[DFT (r2SCAN)] YRhIr (space group Imma): NN Rh–Rh separation = 2.65 Å, NN Ir–Ir separation = 2.66 Å, shortest Y–Rh distance = 3.11 Å
[DFT (r2SCAN)] calcium ruthenium trioxide (space group R-3c): mean Bader basin volume V_Bader of Ca = 11.5 Å^3, mean Bader basin volume V_Bader of Ru = 10.5 Å^3, mean Bader basin volume V_Bader of O = 11.7 Å^3